Calculated properties

We ran DFT (r2SCAN) on Ba8ZrW16O51(TeO3)7 (Cm, No. 8) and found that its net magnetic moment μ is 0.0 μB/atom. We ran DFT (r2SCAN) on strontium niobium oxide (Sr7Nb6O21) (R-3, No. 148) and found that its E_f is -3.2 eV per atom. When barium zirconium vanadium fluoride (Ba2Zr3VF20) (P1, No. 1) is calculated with DFT (r2SCAN) (remark: the magnetic order is undecided), the maximum on-site magnetic moment is 0.77 Bohr magnetons, the net magnetization is 0.03 T and the magnetic energy difference ΔE = E_other − EFM (lowest-energy other order) is 0.0 meV per magnetic atom. When zirconium titanium oxide (Zr2TiO6) (P21/c, No. 14) is calculated with DFT (r2SCAN), the r2SCAN high-frequency relative permittivity is 5.31.